Calculated properties

Task: estimate the r2SCAN+rVV10 result for cubic TaC (100) deposited on chalcopyrite-type ZnSnSb2 (100) (remark: this method failed a lab check: work of separation).
Answer: work of separation W_sep 0.720 J m⁻²

Q: What does r2SCAN+rVV10 with HSE06 band edges give for P31c Si3N4(10-10) on Cmce Bi2TeO6(010)?
A: The hole barrier from Si3N4 into Bi2TeO6 is 1.25 eV and the electron barrier from Bi2TeO6 into Si3N4 is 4.42 eV.

Task: estimate the r2SCAN+rVV10 with HSE06 band edges result for F-43m CdSe(110) on C2/m SrBi2O4(100).
Answer: hole barrier from CdSe into SrBi2O4 0.991 eV and electron barrier from SrBi2O4 into CdSe -1.15 eV

Task: estimate the r2SCAN+rVV10 result for orthorhombic Nb2B3 (010) deposited on fcc Cu (111), coincidence cell 3.
Answer: work of separation W_sep 3.65 J m⁻², shortest nearest-neighbor distance across the interface 2.49 angstrom and contact potential difference (CPD) -0.676 eV

Task: estimate the r2SCAN+rVV10 result for fcc Cu (111) deposited on hexagonal Tc (0001).
Answer: work of separation W_sep 3.80 J m⁻², shortest nearest-neighbor distance across the interface 2.51 angstrom and contact potential difference (CPD) 0.346 eV

Task: estimate the r2SCAN+rVV10 with HSE06 band edges result for CrB-type NiB (110) on top of tetragonal WO3 (001) (remark: this method failed a lab check: a barrier's change between two metals on one substrate).
Answer: n-type barrier height -0.849 eV and p-type barrier height 2.51 eV

Q: What does r2SCAN+rVV10 give for orthorhombic Ni2Si (101) deposited on hexagonal MnAs (10-10)?
A: The work of separation W_sep is 2.32 J m⁻², the shortest nearest-neighbor distance across the interface is 2.24 angstrom and the contact potential difference (CPD) is 0.0587 eV.

Q: What does r2SCAN+rVV10 give for tetragonal CdAs2 (100) deposited on orthorhombic FeSi2 (010)?
A: The work of separation W_sep is 1.67 J m⁻², the shortest nearest-neighbor distance across the interface is 2.31 angstrom and the interfacial dipole shift is -1.19 eV.

Task: estimate the r2SCAN+rVV10 result for monoclinic Nb6C5 (11-1) deposited on monoclinic CuAl (001).
Answer: work of separation W_sep 3.58 J m⁻², shortest nearest-neighbor distance across the interface 1.96 angstrom and contact potential difference (CPD) -0.842 eV

Q: What does r2SCAN+rVV10 with HSE06 band edges give for the trigonal MgCl2 (0001)/orthorhombic RuAs2 (001) heterojunction?
A: The hole barrier from MgCl2 into RuAs2 is -4.43 eV and the electron barrier from RuAs2 into MgCl2 is 1.57 eV.

Task: estimate the r2SCAN+rVV10 result for F-43m YNiSb(110) on P4/nmm LaCuOSe(100).
Answer: work of separation W_sep 1.30 J m⁻², shortest nearest-neighbor distance across the interface 2.09 angstrom and interfacial dipole shift 0.967 eV

Task: estimate the r2SCAN+rVV10 with HSE06 band edges result for the MoSi2-type OsAl2 (001)/B1 LiF (100) heterojunction.
Answer: hole barrier from OsAl2 into LiF 6.04 eV and electron barrier from LiF into OsAl2 -4.77 eV

Q: What does r2SCAN+rVV10 give for orthorhombic Mo2C (101) deposited on rhombohedral Ba2NF (0001)?
A: The shortest nearest-neighbor distance across the interface is 2.10 angstrom and the interfacial dipole shift is 1.61 eV.

Task: estimate the r2SCAN+rVV10 with HSE06 band edges result for the Sb2Te3/HfNBr vdW heterojunction.
Answer: electron barrier from HfNBr into Sb2Te3 -0.419 eV

Task: estimate the r2SCAN+rVV10 result for C49 ZrSi2 (021) deposited on fcc Cu (110), coincidence cell 3.
Answer: work of separation W_sep 2.96 J m⁻², shortest nearest-neighbor distance across the interface 2.17 angstrom and contact potential difference (CPD) 0.327 eV

Q: What does r2SCAN+rVV10 with HSE06 band edges give for TiN (001) deposited on Al2O3 (01−12) (corundum structure)?
A: The n-type barrier height is 3.43 eV.

Task: estimate the r2SCAN result for Ti deposited on CdS (10-10).
Answer: areal energy density of the interface -1.74 J m⁻²

Q: What does HSE06 with spin–orbit coupling give for the In0.25Al0.0625Ga0.6875As/Ga0.625In0.375P heterojunction, coherently strained to (001)-oriented GaAs?
A: The electron barrier from In0.25Al0.0625Ga0.6875As into Ga0.625In0.375P is 0.399 eV, the hole barrier from In0.25Al0.0625Ga0.6875As into Ga0.625In0.375P is 0.498 eV, the computed band gap of In0.25Al0.0625Ga0.6875As is 1.05 eV and the computed band gap of Ga0.625In0.375P is 1.95 eV.

Q: What does r2SCAN+rVV10 with HSE06 band edges give for Pnma SrTa2O6(100) on P31c Si3N4(10-10)?
A: The hole barrier from SrTa2O6 into Si3N4 is -2.11 eV and the electron barrier from Si3N4 into SrTa2O6 is -3.45 eV.

Task: estimate the r2SCAN+rVV10 with HSE06 band edges result for the rhombohedral GeSb2Te4 (0001)/rhombohedral Al2O3 (0001) heterojunction.
Answer: hole barrier from GeSb2Te4 into Al2O3 2.41 eV and electron barrier from Al2O3 into GeSb2Te4 -5.56 eV

Task: estimate the r2SCAN+rVV10 result for hexagonal Zn (0001) deposited on trigonal SrSb2O6 (11-20) (remark: this method failed a lab check: work of separation).
Answer: work of separation W_sep 1.33 J m⁻²

Task: estimate the r2SCAN+rVV10 result for cubic PrB6 (111) deposited on rhombohedral Bi2Te3 (0001).
Answer: shortest nearest-neighbor distance across the interface 2.93 angstrom and interfacial dipole shift -0.177 eV

Task: estimate the r2SCAN+rVV10 result for Fm-3m Ag(100) on I-43d Y2C3(100).
Answer: work of separation W_sep 1.58 J m⁻², shortest nearest-neighbor distance across the interface 2.45 angstrom and contact potential difference (CPD) 1.45 eV

Q: What does HSE06 with spin–orbit coupling give for the In0.125Al0.875As0.3125Sb0.6875/InAs0.8125P0.125Sb0.0625 heterojunction, coherently strained to (110)-oriented GaP0.0625Sb0.9375?
A: The electron barrier from In0.125Al0.875As0.3125Sb0.6875 into InAs0.8125P0.125Sb0.0625 is -1.26 eV, the hole barrier from In0.125Al0.875As0.3125Sb0.6875 into InAs0.8125P0.125Sb0.0625 is 0.0929 eV, the computed band gap of In0.125Al0.875As0.3125Sb0.6875 is 1.49 eV and the computed band gap of InAs0.8125P0.125Sb0.0625 is 0.322 eV.

Task: estimate the r2SCAN+rVV10 result for trigonal Ni2In3 (0001) deposited on fcc Cu (111).
Answer: work of separation W_sep 2.27 J m⁻², shortest nearest-neighbor distance across the interface 2.56 angstrom and contact potential difference (CPD) -0.598 eV

Q: What does r2SCAN+rVV10 with HSE06 band edges give for the Nowotny–Juza LiZnN (110)/cubic Si (111) heterojunction?
A: The hole barrier from LiZnN into Si is -1.27 eV and the electron barrier from Si into LiZnN is -0.490 eV.

Q: What does r2SCAN+rVV10 give for Pm-3m Ti3InN(110) on I-43d Bi4Si3O12(110)?
A: The shortest nearest-neighbor distance across the interface is 1.78 angstrom and the interfacial dipole shift is -0.736 eV.

Task: estimate the r2SCAN+rVV10 result for P63/mmc Hf2S(0001) on P-3m1 CaI2(0001) (remark: this method failed a lab check: work of separation).
Answer: work of separation W_sep 0.306 J m⁻²

Q: What does r2SCAN+rVV10 with HSE06 band edges give for hexagonal WN (10-10) on top of anti-K2NiF4-type Ca4Bi2O (001) (remark: this method failed a lab check: a barrier's change between two metals on one substrate)?
A: The n-type barrier height is 1.62 eV and the p-type barrier height is -0.699 eV.

Q: What does r2SCAN+rVV10 with HSE06 band edges give for cubic Laves phase PrMg2 (100) on top of hexagonal CdS (10-10) (remark: this method failed a lab check: a barrier's change between two metals on one substrate; 4f levels left out)?
A: The n-type barrier height is -0.143 eV and the p-type barrier height is 2.33 eV.

Q: What does r2SCAN give for Rh2Ir3 intermetallic [No. 139]?
A: The net magnetization is 0.00 μB per atom.

Q: What does r2SCAN+rVV10 with HSE06 band edges give for the cubic La2O3 (110)/cubic NaBr (110) heterojunction?
A: The hole barrier from La2O3 into NaBr is 1.01 eV and the electron barrier from NaBr into La2O3 is 0.584 eV.